Crystal & Space group & System & Method & Remark & Result \\
\hline
gaseous ZrCl2(NEt2) & - & name: dichloro(diethylamido)zirconium & B2GP-PLYP-D3(BJ)//ωB97X-D3(BJ) & not checked against measurements & vertical ionization energy 6.74 eV; adiabatic ionization energy (the cation is rearranged) 6.41 eV; vertical electron affinity 0.70 eV; adiabatic electron affinity 0.78 eV; anion vertical detachment energy 0.83 eV \\
alpha-Al2O3 & - & C(Al)–V(Al) pair, charge +1, spin 3/2, about C1 symmetry, nucleus: C with 3 O at 1.28 to 1.29 Å, part of the defect, 6.51 Å from the atom with the most spin & r2SCAN on HSE06 geometries & a state with opposed spins is lower; the ground state is unsure; in a test radical the isotropic part was over 25% off the all-electron value & isotropic ¹³C hyperfine coupling a -0.02 MHz; axial ¹³C hyperfine coupling b (A∥ = a + 2b) 0.24 MHz \\
the product complex of the gas-phase protolysis Rh(CH2CHCH2)3 + HCOOH → Rh(CH2CHCH2)2(HCOO) + CH3CHCH2 & - & singlet & PBE0-D3(BJ)//ωB97X-D3(BJ) & not checked against measurements & enthalpy at 298 K relative to the separated reactants -46.9 kJ/mol \\
hydroxylated α-cristobalite SiO2(101) with 4.9 single silanols per nm² & - & reaction O-Hf(NEtMe)3* + H2S → O-Hf(NEtMe)2(SH)* + HNEtMe (co-reactant's ligand exchange; following O-H* + Hf(NEtMe)4 → O-Hf(NEtMe)3* + HNEtMe; the grafted Hf is bonded to one O and one OH of the surface), 1.63 nm² simulation cell & RPBE//r2SCAN+rVV10 & r2SCAN+rVV10 missed its lab check on barriers; a lower path may exist; the saddle may be that of another motion & activation barrier (from the adsorbed state) 0.23 eV; transition-state energy (relative to the separated reactants) 0.31 eV; reverse barrier (from the adsorbed products) 0.47 eV; overall barrier (largest rise from any state to a later one, desorption included) 0.50 eV \\
Si(111) surface with every top-layer atom capped by a single H & - & recoil ejection of SiH from the surface, kick 25° from the outward normal at a random open azimuth to the group SiH as a whole, which has 3 Si-Si bonds to the surface and whose Si lies 1.50 Å below the highest atom, 1.15 nm² cell at 0 K, one trajectory after a recoil of 10.03 eV & r2SCAN molecular dynamics & - & gain in potential energy (at 7.88 fs) 1.33 eV; gain in potential energy (at 15.02 fs) 3.43 eV; gain in potential energy (at 24.85 fs) 5.54 eV; gain in potential energy (at 37.5 fs) 6.57 eV; gain in potential energy (at 52.21 fs) 6.72 eV; gain in potential energy (at 71.81 fs) 7.47 eV \\
NiSi2 & Fm-3m & freestanding nanowire (growth direction [110], diameter 1.02 nm), modeled as a periodic Ni8Si16 cell of 24 atoms & RPBE on rescaled r2SCAN geometries & this method missed its lab check on elements' work functions & work function 4.66 eV \\
near-interface oxygen vacancy in a-Al2O3/a-SiO2 & - & d = 3.0 Å from interface 2 into a-SiO2, local coordination 2 × Si, EF = EV (a-Al2O3), μ ref. O2 molecule & r²SCAN & one site in one model; not converged with the cell's size; not checked against measurements & formation energy (charge +2) 2.89 eV \\
Hf7P4 & C2/m & - & optB88-vdW//rev-vdW-DF2 & not checked against measurements & harmonic enthalpy of formation at 298 K (from solid Hf and black phosphorus) -1.057 eV/atom \\